Calculated properties

Formula & Space group & System & Method & Bader charge on Cr [e] & Magnetic moment on the Cr atom [Bohr magnetons] & Relaxation volume [Å³] & Minimum Cr-B distance [Å] & Minimum Cr-Hf distance [Å] \\
\hline
hexagonal B2 Hf1 & P6/mmm, no. 191 & Cr$_{Hf}$ & r2SCAN & 1.06 & 2.66 & -3.5 & 2.49 & 3.12 \\